Sc₂AlN₃ (I4/mmm), neutral Sc-site vacancy (V_Sc), 30-atom cell, chemical potentials of the pure elements; GGA-PBE; formation energy 8.58 eV
Au2P3 (C2/m), neutral P vacancy (3-fold site), 30-atom cell, Au-rich; PBE+D3(BJ) (remark: doubtful: it includes the strain energy of another functional's geometry); formation energy 1.83 eV
MgZnO2 (P3m1), neutral Zn vacancy, 36-atom cell, from the pure elements; GGA-PBE; formation energy 5.58 eV
PdSeS (P212121), neutral Se-on-S antisite, 24-atom cell, from the pure elements; GGA-PBE (remark: doubtful: it includes the strain energy of another functional's geometry); formation energy 0.24 eV